Calculated properties

Sc2MoO6 [I-42m] was studied in evGW0@r2SCAN, where its computed smallest direct gap equals 5.504 eV.
Within HSE06, tetragonal Li<sub>2</sub>Au<sub>2</sub>La [I4/mmm] is found to have a bulk modulus B of 49 GPa.
Within PBEsol, tetragonal Ni<sub>9</sub>Pt<sub>2</sub>Co [P4/mmm] (+1.6% uniaxial strain along [100], other dimensions held) is found to have a near-Fermi-level density of states (DOS, window half-width ≈ 0.4 eV) of 1.464 states/eV per atom, a degree of spin polarisation around E<sub>F</sub> of -57.83 %, a largest atomic spin magnetic moment of 1.806 Bohr magnetons, a total energy per atom referenced to zero strain of 2.629 meV/atom and a uniaxial stress (tension positive) of 4.893 GPa.
Within r2SCAN+D3(BJ), triclinic C<sub>10</sub>H<sub>8</sub>BCl<sub>2</sub>N<sub>2</sub> [P-1] is found to have a G<sub>Hill</sub> of 5.16 GPa, a polycrystalline Young's modulus (Hill) of 13.53 GPa and a VRH Poisson's ratio of 0.311.
Within PBEsol+DMFT, rhombohedral CrLiTe<sub>2</sub> [R-3m] is found to have a largest long-lived d-shell local moment in the paramagnetic state of 3.419 Bohr magnetons and a maximum short-time (τ = 0) d-shell moment of 3.611 Bohr magnetons.
CN [F-43m] was studied in PBEsol, where its near-Fermi-level density of states (DOS, window half-width ≈ 0.2 eV) equals 0.548 states/eV per atom, its mean carrier speed at the Fermi energy equals 6.500 10⁵ m/s and its energy relative to the Pnnm phase equals 1895 meV/atom.
KHfCl3 [P63/mmc] was studied in PET-OMat-S (machine-learned potential), where its mean atomic volume equals 27.2 Å^3/atom.
Within HSE06+BSE, tetragonal TiAgLaO<sub>4</sub> [P4/nmm] is found to have a BSE refractive index at 589 nm of 2.310.